MACE-MPA-0 (machine-learned potential) gives tetragonal Ca3NdPd4 (No. 123) a c44 of 23.46 GPa, a Hill-averaged Poisson ratio of 0.324, a longitudinal sound speed in the polycrystalline material of 3.722 km/s, a polycrystalline shear wave velocity of 1.899 km/s and a Debye temperature Θ_D from the average sound velocity of 224.3 K.

HSE06 predicts that tetragonal Y4AlAs5 (No. 87) (remark: doubtful: it includes the strain energy of another functional's geometry) has a ΔE_f of -1.42 eV per atom.

PBEsol gives trigonal Pb3Y2MoO9 (No. 164) (remark: doubtful) a harmonic mean of the directional hole effective masses of 1.810 m0.

HSE06 gives SrVF6 (R-3m) a density ρ of 4.045 g/cm3, a mean NN distance of 1.943 Å, a length of lattice vector a of 7.196 Å, a length of lattice vector c of 6.935 Å and a mean distance between the strontium site and the 12 closest atoms of 2.738 Å.

r2SCAN+rVV10 predicts that trigonal CdSiS (No. 156) has a lowest optical phonon frequency at Γ (imaginary shown as negative) of 25.71 1/cm.

LDA predicts that triclinic C36H30Te6 (No. 2) (remark: doubtful) has a conduction-band effective mass of 2.86 m0.

PBEsol predicts that Na4TaNb3N8 (P-4) has a calculated energy gap of 2.49 eV.

r2SCAN+D3(BJ) predicts that orthorhombic tetrafluoromethane (No. 36) (3 GPa) (remark: doubtful) has a harmonic mean of the directional hole effective masses of 5.089 m0.